First-principles data

Q: What does DFT-r2SCAN give for gallium vanadate (GaVO4) in P42/nmc?
A: The magnetic moment is 0.00 μB/atom.

Q: What does DFT-r2SCAN give for ordered Sc2Mg0.5Zn0.5Cu2 in P4/m?
A: The magnetic moment is 0.00 μB/atom.

Q: What does r2SCAN+rVV10 give for Ca9H18O17Te in Cm?
A: The magnetic moment is 0.00 μB/atom.

Task: estimate the DFT-r2SCAN result for Ir2NiSn6 in Immm.
Answer: magnetic moment 0.00 μB/atom

Q: What does DFT-r2SCAN give for HoNaO6Pb2 in Pmc21 (remark: 4f moments left out)?
A: The magnetic moment is 0.00 μB/atom.

Q: What does DFT-HSE06 give for BGa3N4 in Cm?
A: The magnetic moment is 0.00 μB/atom.

Task: estimate the DFT-r2SCAN result for C8Nb9 in P63/mcm.
Answer: magnetic moment 0.00 μB/atom

Task: estimate the DFT-r2SCAN result for Pt4Rh2Si3 in I4/mmm.
Answer: magnetic moment 0.00 μB/atom

Q: What does DFT-r2SCAN give for La4Nd2O9 in P-3m1 (remark: 4f moments left out)?
A: The magnetic moment is 0.00 μB/atom.

Task: estimate the DFT-r2SCAN result for CN4Zr2 in Immm.
Answer: magnetic moment 0.00 μB/atom

Task: estimate the DFT-r2SCAN result for Co3IrSi8 in Pm-3m.
Answer: magnetic moment 0.00 μB/atom

Task: estimate the r2SCAN+rVV10 result for ordered Hg0.5Zn0.5InGaSnAsP3 in P1.
Answer: magnetic moment 0.00 μB/atom

Q: What does DFT-r2SCAN give for Ti2FeNi13Zn8Ga2Al4 in Amm2 (remark: the magnetic order is undecided)?
A: The magnetic moment is 0.05 μB/atom.

Q: What does DFT-r2SCAN give for PdRaSi in P213?
A: The magnetic moment is 0.00 μB/atom.

Task: estimate the DFT-HSE06 result for ordered Ba0.5Sr0.5Be2N2 in P4/nbm.
Answer: magnetic moment 0.00 μB/atom

Task: estimate the r2SCAN+rVV10 result for CsNO3 in R-3c.
Answer: magnetic moment 0.00 μB/atom

Q: What does DFT-r2SCAN give for CrO16Ta6 in Pm?
A: The magnetic moment is 0.00 μB/atom.

Q: What does DFT-r2SCAN give for Rh2TlAl in P4/mmm?
A: The magnetic moment is 0.00 μB/atom.

Q: What does DFT-r2SCAN give for Ir3Ru3V2 in P-6m2?
A: The magnetic moment is 0.00 μB/atom.

Task: estimate the r2SCAN+rVV10 result for AgBCuGaS4 in I-4.
Answer: magnetic moment 0.00 μB/atom

Task: estimate the r2SCAN+rVV10 result for Bi6InMg8 in R-3.
Answer: magnetic moment 0.00 μB/atom

Task: estimate the r2SCAN+rVV10 result for Nd6CuW2O13Cl5 in P-1 (remark: 4f moments left out).
Answer: magnetic moment 0.00 μB/atom

Task: estimate the DFT-r2SCAN result for Co2Ni2Ga3 in R3.
Answer: magnetic moment 0.42 μB/atom

Task: estimate the r2SCAN+rVV10 result for BaNd2S4 in Pnma (remark: 4f moments left out).
Answer: magnetic moment 0.00 μB/atom